{"compound": "(010)-oriented Fe₂HfSi₂ surface", "space_group": "Pbcm", "system": "film 6.9 angstroms in thickness", "method": "DFT-r2SCAN", "remark": "doubtful", "density of states N(E) averaged over approximately E_F ± 0.2 eV [states/eV per atom]": 0.484, "spin polarisation of the electronic states near the Fermi level [%]": 23.48, "maximum spin magnetic moment on a single atom [Bohr magnetons]": 2.127}
{"compound": "(100)-oriented CaRh₂GaGe surface", "space_group": "I4mm", "system": "film 6.2 angstroms in thickness", "method": "DFT-PBEsol", "density of states N(E) averaged over approximately E_F ± 0.2 eV [states/eV per atom]": 0.640}
{"compound": "(111)-oriented AuCu3-type YSn₃ surface", "space_group": "Pm3̄m", "system": "film 8.0 angstroms in thickness", "method": "DFT-r2SCAN", "remark": "doubtful", "density of states N(E) averaged over approximately E_F ± 0.2 eV [states/eV per atom]": 0.310}
{"compound": "(101̄0)-oriented Mg₂Ga surface", "space_group": "R32", "system": "film 7.7 angstroms in thickness", "method": "DFT-HSE06", "density of states N(E) averaged over approximately E_F ± 0.2 eV [states/eV per atom]": 0.310}
{"compound": "ZrAuIn", "system": "(101̄0)-oriented film, around 12 Å in thickness, indices relative to the ordered structure's axes, outermost Au exchanged for Cu", "method": "DFT-HSE06", "density of states N(E) averaged over approximately E_F ± 0.2 eV [states/eV per atom]": 0.295, "spin polarisation of the electronic states near the Fermi level [%]": -4.87, "maximum spin magnetic moment on a single atom [Bohr magnetons]": 0.598}
{"compound": "(110)-oriented HfTiAuCu surface", "space_group": "P4mm", "system": "film 9.3 angstroms in thickness", "method": "DFT-r2SCAN", "density of states N(E) averaged over approximately E_F ± 0.2 eV [states/eV per atom]": 0.638}
{"compound": "ZnAl", "space_group": "P4/mmm", "method": "DFT (LDA)", "density of states N(E) averaged over approximately E_F ± 0.2 eV [states/eV per atom]": 0.313, "mean carrier speed at the Fermi energy [10⁵ m/s]": 15.61}
{"compound": "MgB₂", "system": "(101̄1)-oriented film, approximately 11 Å thick, with Au on the outermost Mg sites", "method": "DFT (LDA)", "density of states N(E) averaged over approximately E_F ± 0.2 eV [states/eV per atom]": 0.175}
{"compound": "Hf4CN", "space_group": "Cmmm", "system": "(010) surface, 3.8 Å film", "method": "DFT (LDA)", "density of states N(E) averaged over approximately E_F ± 0.2 eV [states/eV per atom]": 0.928}
{"compound": "Pd3In", "space_group": "P63/mmc", "method": "MS-PBEl", "density of states N(E) averaged over approximately E_F ± 0.2 eV [states/eV per atom]": 0.841}
{"compound": "LaPd2GeSb", "space_group": "P4/nmm", "system": "(110) surface, 4.5 Å film", "method": "r2SCAN+SOC", "density of states N(E) averaged over approximately E_F ± 0.2 eV [states/eV per atom]": 0.657}
{"compound": "Rh₂ZnGe", "space_group": "Fm3̄m", "method": "optB88-vdW", "density of states N(E) averaged over approximately E_F ± 0.2 eV [states/eV per atom]": 0.465, "mean carrier speed at the Fermi energy [10⁵ m/s]": 4.119}